When the perovskite phase of BaTiO3 ((001) film clamped to the lattice of SrMoO3, space group Cm, pseudocubic axes a ≤ b) is calculated with LDA (remark: not checked against measurements), the lattice constant a is 3.919 Å, the lattice constant b is 3.919 Å, the lattice constant c is 3.988 Å, the volume per formula unit is 61.25 Å³ and the mean bond angle at the anions that join octahedra is 174.8 degrees. When interstitial H in amorphous In-Zn oxide (In:Zn = 1:2) (Fermi level at the conduction band minimum, against ½H2) is calculated with HSE06 (remark: a learned potential made the glass; not checked against measurements), the standard deviation over sites of the formation energy (charge +1) is 0.22 eV. When Bi5/H-Si(111), with one H on every top Si atom (lowest form found, unreacted with the surface) is calculated with rev-vdW-DF2 (remark: the same calculation in r2SCAN+rVV10 missed its lab check), the binding energy per atom against free atoms (positive if bound) is 2.23 eV and the energy to split into adsorbed clusters of 3 and 2 atoms is 2.25 eV. When a pristine free-standing hexagonal SiO2 bilayer with one Ar atom on it is calculated with r2SCAN+rVV10, the zero-point correction to the energy relative to the free gas (at the transition state for passing through) is 0.030 eV. We ran DD-PBE0 on HSE06 geometries on the C-O pair (C_Si–O_i) in alpha-quartz SiO2 (charge +1, spin 1/2, about C1 symmetry, nucleus: Si with 4 O at 1.60 to 1.61 Å, 3.51 Å from the atom with the most spin) (remark: the isotropic part lacks core polarization) and found that its isotropic ²⁹Si hyperfine coupling a is 0.27 MHz and its axial ²⁹Si hyperfine coupling b (A∥ = a + 2b) is -0.34 MHz. When a Zn atom (neighbours O at 1.91, 1.93, 1.97 and 2.33 Å; nearest metal Zn at 2.84 Å; 2.9 Å from the defect) at interstitial H (charge +1; as a hydroxyl; nearest metals Zn at 2.6 Å, In at 2.7 Å, In at 2.7 Å, In at 2.9 Å and Zn at 2.9 Å) in amorphous In-Ga-Zn oxide (In:Ga:Zn = 5:1:6) is calculated with LAK on r2SCAN geometries (remark: such values missed their lab check; a learned potential made the glass), the quadrupole coupling C_Q of ⁶⁷Zn is 31.7 MHz and the field-gradient asymmetry η is 0.70. When an orthorhombic (Pca2_1) Hf0.5Zr0.5O2(001) ferroelectric capacitor with Ti-terminated TiN(111) electrodes at zero bias (8 cation planes thick, ordered alloy, rock-salt TiN strained to fit the film, abrupt single-domain model, polarization counted from cubic fluorite, with 1/6 O removed for each outermost cation at its top interface, polarized toward the top interface) is calculated with r2SCAN+rVV10 (remark: not checked against measurements), the out-of-plane strain in the film's middle (relative to the bulk at the same in-plane lattice) is 0.2 % and the mean out-of-plane polar cation-anion offset in the bulk is 0.29 Å. When incoming H atom adsorbed on Ir(111) with 1.9 CH2CHCH2 per nm² already on the surface (1.03 nm² cell) is calculated with RPBE//rev-vdW-DF2 (remark: the same calculation in rev-vdW-DF2 missed its lab check on clean surfaces), the formation energy (against H2(g)) is -0.31 eV and the change in adsorption energy from the clean surface (positive if weaker) is 0.06 eV. When a free-standing α-Al2O3(0001) slab (corundum, R-3c) with 8 cation layers (indexed on a 4.8 × 4.8 × 13.0 Å cell, with 3 H2O taken up on each face per 20 Å² cell) is calculated with LDA on r2SCAN+rVV10 geometries (remark: not checked against measurements; sensitive to the arrangement of H), the magnitude of the difference between its faces' vacuum levels is 0.01 eV. When rutile TiO2 with 1 La for Ti and 1 Ta for Ti in 16 formula units (lowest arrangement found, stress-free, space group P1) is calculated with r2SCAN+rVV10 (remark: not checked against measurements; the rutile cell is partly reconstructed; the rutile cell can't hold a distortion that may lower it), the share of O in the valence band edge is 0.98, the share of Ti in the conduction band edge is 0.92 and the share of O in the conduction band edge is 0.05. We ran r2SCAN on a Zn atom (bonded to 4 O at 1.93 to 2.05 Å) in amorphous InGaZnO4 of low density (5.53 g/cm³) (defect-free, quenched sample 5) (remark: such values missed their lab check; a learned potential made the glass) and found that its quadrupole coupling C_Q of ⁶⁷Zn is 19.4 MHz and its field-gradient asymmetry η is 0.54. We ran r2SCAN on Cl migration by the interstitial mechanism in TiN (Fm-3m) (at rest Cl takes a site of N and pushes that atom out, at the highest saddle for diffusion in three dimensions, Cl next to 4 N and 4 Ti, host N displaced off the lattice sites) and found that its vibrational energy ħω of Cl in the fixed host (lower of two modes across the path) is 62 meV and its vibrational energy ħω of Cl in the fixed host (higher of two modes across the path) is 62 meV.